Calculations on a Pca2_1 HfO₂ (100) slab in vacuum (7 cation layers) (without surface passivation, polar axis along [001]) with r2SCAN+rVV10 (remark: the same calculation in HSE06 missed its lab check; the k-mesh can miss a band edge) yield an ionization energy from the bulk VBM averaged over both surfaces of 8.05 eV.